Crystal	Symmetry	System	Theory	Remark	Average distance d_avg from Pd to the 12 nearest atoms [Å]
FePtCo2Mn4Pd4	P1	4 + 4 superlattice	PBEsol	doubtful	2.676